Computed values

Al3ZnPd4 (R3, No. 146) by r2SCAN, from the optical spectrum → ħω_p (Drude) 5.64 eV
Be2PH (I-42d), (102) surface by r²SCAN (remark: perhaps lowered by a distortion) → surface formation energy 0.16 J m-2
Be3MgB2N2 (R3m, No. 160) by r²SCAN → mass density 2.68 g/cm³, E_hull (compound itself excluded from the hull) 46 meV/atom, atomisation energy per atom 5.17 eV/atom, density of states at the Fermi level 0.04 per eV per atom
SnRb4O4 (P-43n, No. 218) by Boltzmann equation in r2SCAN → mean relative spectral width of the phonon modes at room temperature from Boltzmann transport theory at the r²SCAN level 9.80 %